Simulation summary

Within r2SCAN+rVV10, the etch step CH3Cl(g) → CH3 (on 1 Pd) + Cl (on 3 Pd) (CH3Cl breaking its C-Cl bond) on (111)-oriented palladium with a clean surface (cell area 1.05 nm²) (remark: r2SCAN+rVV10's magnetism here may be an artefact) is found to have a qTS(Pd) of the reacting atom (Bader) of 0.07 e, a qTS(C) of the reacting atom (Bader) of -0.05 e and a qTS(Cl) of the reacting atom (Bader) of -0.37 e.